- Li₄N₆Si₂Sr₃ (#12), neutral Li monovacancy, 45-atom cell: HLE16 computed widest gap near the Fermi level 3.261 eV, computed gap between filled and empty levels 0.000 eV
- IrPd3Ge2Si2 (Pm), As substituting for Ge (site 2 of 2), 12.5% As: PBEsol density of states within about 0.4 eV of the Fermi level 0.267 states/eV per atom
- AsBiRb₆S₈ (#215): WC (remark: doubtful) hole mass (harmonic mean over directions) 2.823 m_e
- FeIK₂O₆ (#225), neutral He interstitial, 40-atom cell: r²SCAN+rVV10 (remark: not the ground state) net spin moment of the cell 20 μB, largest spin moment on one atom 4.027 μB
- In₂Pt (#225): r2SCAN density of states within about 0.4 eV of the Fermi level 0.367 states/eV per atom
- Co₂GeMn₂Si (#187): MACE-MPA-0 (machine-learned potential) shear modulus (Hill average) 70.76 GPa, Young's modulus (Hill average) 182.5 GPa, elastic constant C11 328.3 GPa, elastic constant C12 137.7 GPa, elastic constant C13 59.26 GPa, elastic constant C33 200.4 GPa
- Mo₃NbSe₆Te₂ (#1), Br substituting for Te (next to 1 Mo and 2 Nb), 1 in 4: HSE06+D3(BJ) (remark: doubtful: the average over energy may be far from the value at the Fermi level itself, and can even change the other way) density of states within about 0.4 eV of the Fermi level 0.143 states/eV per atom
- Cu2HfS2Se (C2/m), (001) surface, 6.6 Å film: HSE06 electron affinity 3.42 eV